Calculated properties

Compound & Case & Theory & Remark & Result \\
\hline
H adsorbed on the Si-terminated (112) surface of tetragonal WSi₂ with 5.6 preadsorbed I atoms per nm² & periodic surface cell of 1.24 square nanometres & rev-vdW-DF2 & the surface itself rearranges; the layer has a lower arrangement that the search missed; may include a further rebuilding of the surface & minimum bond length from adsorbed-species hydrogen to surface tungsten 1.74 Å \\
Mo(C6H6)2 adsorbed on bare W(110) & coverage 0.88 per nm², intact & r2SCAN+rVV10 & partly dissociated, with a bond stretched by over 18% & min. d(H–W), adsorbate H to surface W 2.09 Å; largest Mo-C bond length change upon adsorption 2.379 Å; largest change in carbon-carbon bond length on adsorption 0.117 Å; largest C-H bond length change upon adsorption 0.053 Å \\